Calculated properties

We ran r2SCAN meta-GGA on a self-trapped electron in BaCaGa4O8 in Imm2 (remark: no self-trapped carrier was found) and found that its polaron stabilization energy is 0.00 eV.
When the (011) surface of CuZn2(AsO4)2 in P-1 (ending in Zn over O) is calculated with r2SCAN meta-GGA, the E_surf is 0.64 J/m^2.
When a (1 1 0)-oriented YNiB4 surface in I4/mmm (terminated by a half-occupied layer of B over B and Y and, on the other side, terminated by a half-occupied layer of B over Ni) is calculated with r2SCAN meta-GGA, the mean E_surf is 2.49 J/m^2 and the average of the principal surface stresses (mean of both faces, tension positive) is 2.1 N/m.
We ran r2SCAN+rVV10 with HSE06 band edges on fluorine at the selenium position in AgCu2NbSe4 in P-42m (at the chemical potential limit most favorable to the defect) and found that its defect formation energy at mid-gap is 2.49 eV.
We ran r2SCAN with HSE06 band edges on niobium at the hafnium position in Cu2HfTe3 in C2/m (at the chemical potential limit most favorable to the defect) and found that its ΔE_f(q = +1) with the Fermi energy at the VBM is 0.70 eV, its ΔE_f(q = 0) with the Fermi energy at the VBM is 0.86 eV, its ΔE_f(q = -1) with the Fermi energy at the VBM is 1.61 eV and its ΔE_f(q = -2) with the Fermi energy at the VBM is 2.69 eV.
We ran DD-RSH-CAM on a vacancy on the arsenic sublattice in GeAsSe in Pnna and found that its FWHM at 300 K of the luminescence from electron capture by a centre of charge 0 is 0.34 eV.
When interstitial hafnium in monoclinic HfO2 is calculated with HSE06 hybrid DFT (remark: further charges may be stable), the E(+1/0) - E_VBM is 4.84 eV and the E_CBM - E(+1/0) is 0.87 eV.
We ran r2SCAN with HSE06 band edges on interstitial O in LaTaO4 in Cmc21 (in the growth that favours it most) (remark: further charges may be stable; The perfect crystal gains by a distortion that a defect or a carrier set off in the larger supercell, so it is probably unstable at 0 K, and these numbers are for the undistorted form) and found that its defect formation energy at mid-gap is 1.51 eV.
We ran r2SCAN+rVV10 on a (0 0 1)-oriented BiAsSe surface in Pnma (terminated by Se over Bi and As) and found that its direction-averaged surface stress (tensile positive) is 0.9 N/m.
We ran HSE06 hybrid DFT on As vacancy in zinc-blende GaAs in F-43m (remark: v_As can rearrange into a lower defect) and found that its metastable E(+3/+2) - E_VBM is 0.24 eV, its metastable E_CBM - E(+3/+2) is 1.11 eV, its metastable E(+1/0) - E_VBM is 0.95 eV, its metastable E_CBM - E(+1/0) is 0.40 eV, its metastable E(0/-1) - E_VBM is 0.61 eV and its metastable E_CBM - E(0/-1) is 0.74 eV.
When rhenium at the molybdenum position in 2H-MoSe2 in P63/mmc is calculated with r2SCAN+rVV10 with HSE06 band edges, the zero-phonon energy for hole capture at a centre of charge 0 is 1.04 eV, the relaxation energy for hole capture in charge state 0 is 0.19 eV, the mean energy of the phonons coupled to hole capture by a centre of charge 0 is 19 meV, the HR factor S, lower limit (h⁺ capture, charge state 0) is 9.8, the classical barrier ΔE_b for non-radiative hole capture in the 0 charge state is 0.98 eV and the PL peak position for radiative hole capture by the 0 charge state is 0.85 eV.
We ran r2SCAN with HSE06 band edges on a vacancy on the tellurium sublattice in B3 BeTe (remark: further charges may be stable) and found that its zero-phonon energy for hole capture at a centre of charge 0 is 1.42 eV, its relaxation energy for hole capture in charge state 0 is 0.66 eV, its mean energy of the phonons coupled to hole capture by a centre of charge 0 is 36 meV, its HR factor S, lower limit (h⁺ capture, charge state 0) is 18.2, its classical barrier ΔE_b for non-radiative hole capture in the 0 charge state is 0.22 eV and its PL peak position for radiative hole capture by the 0 charge state is 0.76 eV.
We ran r2SCAN meta-GGA on a (1 1 0)-oriented SrHfO3 surface in Cmcm (terminated by 2 O over O, from the bulk band edges) and found that its VBM depth below vacuum is 6.44 eV.
When AuAlTe2 in Pccm is calculated with r2SCAN+rVV10, the convex hull distance ΔE_hull is 32 meV/atom, the cohesive energy is 3.46 eV per atom, the ρ is 6.42 g/cm³ and the heat of formation with spin-orbit effects included is -0.295 eV per atom.
We ran r2SCAN with HSE06 band edges on Al on Si's site in BaBe2Si2O7 in Pmn21 and found that its number of singly occupied orbitals in the +1 charge state is 0.00, its number of singly occupied orbitals in the 0 charge state is 1 and its number of singly occupied orbitals in the -1 charge state is 0.00.
We ran r2SCAN+rVV10 with HSE06 band edges on a bismuth antisite on the zinc site in Ba2ZnBi2 in Ibam and found that its zero-phonon energy for hole capture at a centre of charge 0 is 0.38 eV, its relaxation energy for hole capture in charge state 0 is 0.30 eV, its mean energy of the phonons coupled to hole capture by a centre of charge 0 is 10 meV, its HR factor S, lower limit (h⁺ capture, charge state 0) is 29.7 and its classical barrier ΔE_b for non-radiative hole capture in the 0 charge state is 0.01 eV.